Simulation summary

Q: What does PET-OMAD-S (machine-learned potential) give for the (11-20) surface of alpha-LiAlO2 (R-3m) (11.2 Å film)?
A: The specific surface energy is 2.19 J/m^2.